monoclinic BaLaY4O8 (space group P21/m, #11) | DFT (r2SCAN) | E_surf for the lowest-energy termination of the most easily formed face 0.71 J/m2 | Φ (lowest-energy face, lowest-energy termination) 2.02 eV
tetragonal CsRh4GeSiAs (space group P4/nmm, #129) | DFT (r2SCAN) | E_surf for the lowest-energy termination of the most easily formed face 0.18 J/m2 | Φ (lowest-energy face, lowest-energy termination) 2.25 eV
orthorhombic Sc3CrC3 (space group Cmcm, #63) | DFT (r2SCAN) | E_surf for the lowest-energy termination of the most easily formed face 1.38 J/m2 | Φ (lowest-energy face, lowest-energy termination) 3.18 eV
Cs2Sc9Te12 (space group P-31m) | r2SCAN+rVV10 | E_surf for the lowest-energy termination of the most easily formed face 0.30 J/m2
rhombohedral Cs2Zr3Nb6Sn4C6 (space group R-3, #148) | DFT (r2SCAN) | E_surf for the lowest-energy termination of the most easily formed face 0.07 J/m2 | Φ (lowest-energy face, lowest-energy termination) 1.14 eV
tetragonal CsLaRu4As4 (space group P4/mmm, #123) | DFT-PBEsol | E_surf for the lowest-energy termination of the most easily formed face 0.15 J/m2 | Φ (lowest-energy face, lowest-energy termination) 1.78 eV
Ti5ON4 (space group Immm) | DFT (r2SCAN) | E_surf for the lowest-energy termination of the most easily formed face 1.35 J/m2 | Φ (lowest-energy face, lowest-energy termination) 2.58 eV
Ba2La5As3S4 (space group R-3m) | DFT (r2SCAN) | E_surf for the lowest-energy termination of the most easily formed face 0.56 J/m2 | Φ (lowest-energy face, lowest-energy termination) 2.36 eV
orthorhombic Nb4IrB4 (space group Immm, #71), element: Ir | DFT (r2SCAN) | E_surf for the lowest-energy termination of the most easily formed face 2.85 J/m2 | Φ (lowest-energy face, lowest-energy termination) 4.51 eV | exposed Ir fraction on the most stable surface (top view) 38 %
tetragonal Ba2La3As2S3 (space group I4/mmm, #139) | DFT (r2SCAN) | E_surf for the lowest-energy termination of the most easily formed face 0.30 J/m2 | Φ (lowest-energy face, lowest-energy termination) 1.52 eV
CsSc4Se6 (space group Pmm2) | DFT (r2SCAN) | E_surf for the lowest-energy termination of the most easily formed face 0.24 J/m2
hexagonal KY4Th3As6Te2 (space group P63/mmc, #194) | DFT (r2SCAN) | E_surf for the lowest-energy termination of the most easily formed face 0.48 J/m2 | Φ (lowest-energy face, lowest-energy termination) 0.78 eV
trigonal Rb2Sc6S9 (space group P-31m, #162) | DFT (r2SCAN) | E_surf for the lowest-energy termination of the most easily formed face 0.32 J/m2
tetragonal Pd9Zn9Si2 (space group I4mm, #107) | DFT (r2SCAN) | E_surf for the lowest-energy termination of the most easily formed face 1.19 J/m2
tetragonal Ba2Ta5O9 (space group P4/mmm, #123) | DFT (r2SCAN) | E_surf for the lowest-energy termination of the most easily formed face 0.74 J/m2 | Φ (lowest-energy face, lowest-energy termination) 2.47 eV
tetragonal RbPt2In3 (space group P4/nmm, #129) | r2SCAN+rVV10 | E_surf for the lowest-energy termination of the most easily formed face 0.21 J/m2 | Φ (lowest-energy face, lowest-energy termination) 1.77 eV
tetragonal BaLaHf2N4 (space group P4/nmm, #129) | DFT (r2SCAN) | E_surf for the lowest-energy termination of the most easily formed face 0.41 J/m2
orthorhombic Ti3SiB5 (space group Cmcm, #63), element: Si | DFT (r2SCAN) | E_surf for the lowest-energy termination of the most easily formed face 1.49 J/m2 | Φ (lowest-energy face, lowest-energy termination) 4.46 eV | exposed Si fraction on the most stable surface (top view) 81 %
orthorhombic Ti7Al3B20 (space group Pmmm, #47) | DFT (r2SCAN) | E_surf for the lowest-energy termination of the most easily formed face 2.41 J/m2 | exposed Al fraction on the most stable surface (top view) 31 %
orthorhombic Ba2Ti3TaAs4O2 (space group Cmmm, #65) | DFT-PBEsol | E_surf for the lowest-energy termination of the most easily formed face 0.50 J/m2
orthorhombic MoB2O6 (space group Pbcm, #57) | r2SCAN+rVV10 | E_surf for the lowest-energy termination of the most easily formed face 0.27 J/m2
hexagonal Ti2AlB6 (space group P6/mmm, #191), element: Al | DFT (r2SCAN) | E_surf for the lowest-energy termination of the most easily formed face 1.32 J/m2 | Φ (lowest-energy face, lowest-energy termination) 4.54 eV | exposed Al fraction on the most stable surface (top view) 98 %
orthorhombic Ca5Si4B30 (space group Pmma, #51), element: Si | DFT (r2SCAN) | E_surf for the lowest-energy termination of the most easily formed face 1.24 J/m2 | Φ (lowest-energy face, lowest-energy termination) 5.28 eV | exposed Si fraction on the most stable surface (top view) 96 %
BaCa4Pt2In (space group C2/m) | DFT (r2SCAN) | E_surf for the lowest-energy termination of the most easily formed face 0.41 J/m2